First-principles data

crystal & space group & functional & remark & ΔH_mix relative to SrSc2O4 (Cmcm) and SrIn2O4 (Cmcm) [meV atom⁻¹] \\
\hline
InO4ScSr & Cmc21 & BLYP & doubtful: it includes the strain energy of another functional's geometry & 15.70 \\
InO8Sc3Sr2 & Cm & r2SCANh & doubtful: it includes the strain energy of another functional's geometry & 7.709 \\